We ran MN12-SX on AlInNa₂Se₂S₂ in C2 and found that its calculated bandgap energy is 3.09 eV.